[LAK on r2SCAN geometries] amorphous InGaZnO4, Ga atom (with a share of the trapped electrons; neighbours O at 1.87, 1.93, 1.97 and 2.28 Å; nearest metal Ga at 2.51 Å; 1.59 Å from the defect) at an O vacancy (charge 0; the missing O was bonded to 1 In and 2 Ga; nearest metals Ga at 1.6 Å, Ga at 1.8 Å, In at 2.3 Å, Zn at 2.9 Å and Zn at 3.0 Å) (remark: such values missed their lab check; a learned potential made the glass): C_Q(⁷¹Ga) = -25.4 MHz, η (EFG) = 0.57
[LAK on r2SCAN geometries] amorphous Ga2O3, Ga atom (bonded to 4 O; 3.20 Å from the defect) at interstitial H (charge -1; as H on metal; nearest metals Ga at 1.6 Å, Ga at 2.0 Å, Ga at 2.7 Å, Ga at 2.8 Å and Ga at 3.2 Å) (remark: such values missed their lab check; a learned potential made the glass; usually not the lowest form at this charge): C_Q(⁷¹Ga) = 17.1 MHz
[r²SCAN] amorphous InGaO_x (In/Ga = 1/1), Ga atom (bonded to 4 O; 3.52 Å from the defect) at an O vacancy holding one H (charge -1; as H on metal; the missing O was bonded to 3 In; nearest metals In at 1.6 Å, In at 2.1 Å, Ga at 3.1 Å, In at 3.5 Å and In at 3.6 Å) (remark: such values missed their lab check; a learned potential made the glass; it may ionize in a larger cell; metals trap two of the electrons, and in HSE06 such forms are almost never as stable as charge +1): C_Q(⁷¹Ga) = 13.8 MHz, η (EFG) = 0.86
[HSE06 on r2SCAN geometries] amorphous InGaZnO_x (In/Ga/Zn molar ratio 1/3/2), Ga atom (neighbours O at 1.81, 1.82 and 1.84 Å; H at 1.69 Å; nearest metal Ga at 2.99 Å; 1.69 Å from the defect) at an O vacancy holding one H (charge +1; as H on metal; the missing O was bonded to 3 Ga; nearest metals Ga at 1.7 Å, Ga at 1.9 Å, Ga at 2.0 Å, Zn at 3.5 Å and Zn at 3.5 Å) (remark: such values missed their lab check; a learned potential made the glass): C_Q(⁷¹Ga) = 23.5 MHz, η (EFG) = 0.64